First-principles data

HSE06 gives K2MoO4 (space group I4_1/a) a calculated energy band gap of 6.1 eV.

PBE gives Cs2MnTe2 (space group Ibam) a calculated energy band gap of 1.8 eV.